At the r2SCAN, against HSE06's band edges level, hydrogen in an interstitial position in InP (indium monophosphide) shows an ionisation energy of the defect's deepest level with respect to the closer band edge of 0.20 eV and a donor energy level below the bottom of the conduction band of 0.20 eV.

According to r2SCAN, against HSE06's band edges, carbon incorporated on the nitrogen sublattice in GaN (gallium mononitride) has an ionisation energy of the defect's deepest level with respect to the closer band edge of 1.14 eV and a dopant acceptor level above the VBM of 1.14 eV.